Simulation summary

At the ωB97M-V/SMD//B3LYP-D4 with no outer waters level, aqueous [Ti(C6H6NO6)(OH)(H2O)] (distorted octahedral, singlet, ligand bound by 1 amine N and 3 carboxyl O; ligand, in any protonation state: nitrilotriacetate) shows a minimum Wiberg bond order between Ti and a carboxyl O of the ligand of 0.65, a highest WBI among the bonds from Ti to the ligand's carboxyl O atoms of 0.66, a Wiberg bond index (WBI) for Ti–N(amine) of 0.27, a Wiberg index for the titanium–hydroxide bond of 1.16 and a Ti–OH2 Wiberg bond index of 0.34. At the ωB97M-V/SMD//B3LYP-D4 with no outer waters level, the neutral complex [Ti(C2O4)(OH)2(H2O)2] in water (distorted octahedral, singlet, ligand bound by 2 carboxyl O; ligand, in any protonation state: oxalate) shows a minimum Wiberg bond order between Ti and a carboxyl O of the ligand of 0.48, a highest WBI among the bonds from Ti to the ligand's carboxyl O atoms of 0.56, a smallest Ti–O(hydroxide) Wiberg bond index (WBI) of 1.08, a max Wiberg BO for Ti–hydroxo bonds of 1.09, a min. Ti–O(aqua) Wiberg bond order (WBO) of 0.27 and a maximum Ti–OH₂ Wiberg bond index of 0.34.